Simulation summary

formula & method & remark & result \\
\hline
amorphous Ta53Hf25Al22 oxide & r²SCAN+rVV10 & a learned potential made the glass & volumetric mass density 7.338 g/cm3; modulus of elasticity 115 GPa; mean number of nearest neighbours around a cation 5.64; average bond length d$_{avg}$ 1.980 Å; formation energy per atom -3.22 eV/atom \\
Sn$_{0.57}$Zn$_{0.43}$O$_{1.57}$ glass & r²SCAN with HSE06's shift & a learned potential made the glass & refractive index at 633 nm 2.084 \\
amorphous Ta80Pb20 oxide & r²SCAN with HSE06's shift & a learned potential made the glass & calculated Tauc gap 4.37 eV; refractive index at 633 nm 2.144 \\
Si$_{0.31}$As$_{0.12}$Se$_{0.57}$ glass & r2SCAN meta-GGA & a learned potential made the glass & static relative permittivity ε$_{r}$ 6.79 \\
Al$_{0.49}$La$_{0.36}$Ta$_{0.15}$O$_{1.65}$ glass & r²SCAN+rVV10 & a learned potential made the glass & volumetric mass density 5.440 g/cm3; modulus of elasticity 102 GPa; mean number of nearest neighbours around a cation 5.68; average bond length d$_{avg}$ 2.160 Å; formation energy per atom -3.42 eV/atom \\
ZrO$_{2}$ glass & r²SCAN with HSE06's shift & a learned potential made the glass & calculated Tauc gap 5.07 eV; refractive index at 633 nm 2.220 \\
amorphous Al62Si20Ti18 oxide & r²SCAN+rVV10 & a learned potential made the glass & volumetric mass density 3.138 g/cm3; modulus of elasticity 123 GPa; mean number of nearest neighbours around a cation 4.63; average bond length d$_{avg}$ 1.802 Å; formation energy per atom -3.15 eV/atom \\
amorphous Sn46Zn46W8 oxide & r²SCAN+rVV10 & a learned potential made the glass & volumetric mass density 6.342 g/cm3; modulus of elasticity 108 GPa; mean number of nearest neighbours around a cation 5.18; average bond length d$_{avg}$ 2.025 Å; formation energy per atom -1.75 eV/atom \\
amorphous Sn42In27Si25Al6 oxide & r2SCAN meta-GGA & a learned potential made the glass & static relative permittivity ε$_{r}$ 11.5 \\
Ta$_{0.56}$Sc$_{0.44}$O$_{2.06}$ glass & r²SCAN+rVV10 & a learned potential made the glass & volumetric mass density 6.563 g/cm3; modulus of elasticity 116 GPa; mean number of nearest neighbours around a cation 5.93; average bond length d$_{avg}$ 2.040 Å; formation energy per atom -3.33 eV/atom \\
amorphous Al38Ba33Si15Ca14 oxide & r²SCAN+rVV10 & a learned potential made the glass & volumetric mass density 3.950 g/cm3; modulus of elasticity 61.7 GPa; mean number of nearest neighbours around a cation 5.28; average bond length d$_{avg}$ 2.291 Å; formation energy per atom -3.22 eV/atom \\
Hf$_{0.61}$Ti$_{0.25}$Ta$_{0.14}$O$_{2.07}$ glass & r2SCAN meta-GGA & a learned potential made the glass & static relative permittivity ε$_{r}$ 21.9 \\
Ti$_{0.67}$Zr$_{0.2}$Ta$_{0.13}$O$_{2.065}$ glass & r²SCAN with HSE06's shift & a learned potential made the glass & calculated Tauc gap 4.17 eV; refractive index at 633 nm 2.326 \\
Sb$_{0.42}$Se$_{0.58}$ glass & r²SCAN+rVV10 & a learned potential made the glass & volumetric mass density 5.234 g/cm3; modulus of elasticity 19.7 GPa; average coordination number Z 2.58; average bond length d$_{avg}$ 2.655 Å; formation energy per atom -0.179 eV/atom \\
Si$_{0.55}$Al$_{0.45}$O$_{1.775}$ glass & r2SCAN meta-GGA & a learned potential made the glass & static relative permittivity ε$_{r}$ 5.34 \\
Si$_{0.27}$Te$_{0.37}$Se$_{0.26}$S$_{0.1}$ glass & r²SCAN with HSE06's shift & a learned potential made the glass & refractive index at 1550 nm 2.499 \\